DFT results

1. H2 on the bare rhodium (111) surface, associative (non-dissociative) adsorption at 1.01 nm⁻²: r²SCAN+rVV10 (remark: partly dissociated, with a bond stretched by over 18%; at best metastable, as a reacted form is lower in r2SCAN+rVV10) d_min(H_ads-Rh_surf) 1.63 Å, largest H-H bond length change, adsorbed minus free molecule 0.251 Å